wurtzite GaN, As_N–Be_Ga pair, charge 0, Cs symmetry, local vibrational mode: the highest of 2, in a phonon gap
functional: r²SCAN
fractional contribution of the defect's beryllium atom to the kinetic energy of the mode: 0.27
fraction of the mode's kinetic energy on an N atom 1.73 Å from the defect's Be (largest fraction among 3 such atoms): 0.26
proportion of the vibrational mode's kinetic energy carried by an N neighbour 1.73 Å away from the Be of the defect (2nd greatest share of 3 such neighbours): 0.19
kinetic energy distribution (KED) fraction for the 3rd most contributing of 3 N atoms located 1.73 Å from the defect Be: 0.02
angle of the mode eigenvector to the crystallographic c axis at the defect's beryllium atom: 79 deg